First-principles data

HSE06 on r2SCAN geometries run on low-density amorphous InGaZnO4 (5.24 g/cm³), O atom (bonded to 2 In and 1 Zn; 3.15 Å from the defect) at an O vacancy (charge 0; the missing O was bonded to 1 In and 2 Zn; nearest metals Zn at 1.6 Å, In at 1.8 Å, Zn at 2.1 Å, Zn at 3.8 Å and In at 4.0 Å) (remark: such values missed their lab check; a learned potential made the glass) finished: ¹⁷O quadrupolar coupling constant C_Q = 6.64 MHz